First-principles data

TiRu$_{2}$Cu (#123) was studied in GGA-PBE, where its density of states within about 0.2 eV of the Fermi energy equals 1.125 states/eV per atom and its average Fermi velocity equals 3.360 10⁵ m/s.